crystal; symmetry; system; theory; result
MgGeFe4O8; F-43m; no spin; DFT-PBEsol; N(E) within ~0.4 eV of EF 1.137 states/eV per atom
SrCdF4; R-3m, rhombohedral; at 12 GPa; DFT-PBEsol; theoretical direct band gap 4.828 eV
NiAg2Cu4; I4mm, tetragonal; -; DFT-PBEsol; atomic volume 12.7 Å³ per atom
AgCuGa2Se4; I-4, tetragonal; -; MACE-MPA-0+D3(BJ) (machine-learned potential); atomic volume 23.2 Å³ per atom